Calculated properties

Y2NiRhSb2 in I-42d, No. 122 was studied in DFT-r2SCAN, where its energy of formation equals -1.01 eV per atom.